Computed values

formula	symmetry	system	theory	remark	EA [eV]	measured
zincblende GaN	-	(110) slab, 6.4 Å thick film	DFT-r2SCAN	-	4.2	GaN (P63mc): electron affinity 4 eV
MoSeTe	R3m	two-dimensional crystal, 3-layer stack	DFT (LDA)	doubtful	3.7	-
herzenbergite (SnS)	-	(010) slab, 6.0 Å thick film	DFT-PBE	-	4.3	SnS (Pnma): electron affinity 3.65 eV (single crystal, 300 K, XPS and IPES)
Bi4Se3Te3	P2/m	two-dimensional crystal, number of layers: 1	DFT (LDA)	-	4.9	-
AgCuCl2	P3m1	(11-20) slab, 5.9 Å thick film	DFT-PBEsol	-	4.1	-
antifluorite Ca2Si	-	(111) slab, 12.4 Å thick film	r²SCAN+D3(BJ)	-	2.0	-
Ga2AlAsSb2	Imm2	(010) slab, 6.4 Å thick film	DFT-HSE06	-	4.6	-
MoSSe	P-3m1	two-dimensional crystal, number of layers: 1	SCAN	doubtful	3.7	-
WMoSSe3	Cm	two-dimensional crystal, number of layers: 1	DFT-PBE	doubtful	3.8	-
Al2CTe	R3m	(11-20) slab, 5.4 Å thick film	DFT (LDA)	-	4.4	-
HfZrN2Cl2	R3m	sheet, 2 layers	optB88-vdW	doubtful	4.9	-
Bi2Sb2Se3Te3	-	two-dimensional crystal	PW91	-	4.8	-
Mg2ZnO3	Immm	(001) surface, 17.9 Å film	DFT-PBEsol	-	2.9	-
ZrTiS4	P2_1/m	(010) slab, 7.5 Å thick film	DFT-PBE	-	5.4	-
BiSbSeTe2	-	two-dimensional crystal	SCAN	-	4.5	-
SiC	P-6m2	(11-20) slab, 9.3 Å thick film	DFT-PBE	-	4.3	SiC (4H, P63mc): electron affinity 3.2 eV
3R-WS2	-	two-dimensional crystal, 3-layer stack	PBE+D3(BJ)	doubtful	4.0	-
Zn2SSe	R3m	(11-20) slab, 3.9 Å thick film	DFT-PBE	-	3.4	-
KLuF4	R-3m	(11-20) slab, 3.9 Å thick film	DFT-PBE	-	1.3	-
SnGeTe2	C2/m	(11-20) slab, 8.6 Å thick film	DFT (LDA)	-	4.1	-
SbGaSe2Te	Cm	two-dimensional crystal, number of layers: 1	PBE+D3(BJ)	doubtful	4.3	-
SrPbCl4	R-3m	(11-20) slab, 5.0 Å thick film	DFT-PBE	-	2.9	-
SiSn	Pmma	(100) slab, d_slab = 16.6 Å, hydrogen termination	DFT-PBE	-	3.8	-
PbSnBr4	C2/m	two-dimensional crystal, number of layers: 1	DFT (LDA)	-	4.6	-